| crystal | case | theory | remark | result |
|---|---|---|---|---|
| bare, unpassivated (001) surface of the monoclinic polymorph of HfO2 | F atom (bonded to S, and to Hf of the surface) of intact adsorbed SF6, adsorbed at a surface density of 0.95 × 10¹⁴ per cm² | PBEsol ΔSCF on r2SCAN+rVV10 geometries | not checked against measurements; the surface is metastable, as it has a lower form | F 1s BE shift (reference: F attached to S in SF6 vapor) -0.65 eV |
| the reaction Al(CH3CH(CH2)CH3)3* + RuF5* → Al(CH3CH(CH2)CH3)3F* + RuF4* on Al/Ru-terminated RuAl(110) | - | rev-vdW-DF2 | this method missed its lab check; close to its periodic image, so may depend on the cell's size; further bonds break past the saddle | transition-state energy relative to the separately adsorbed reactants 0.39 eV |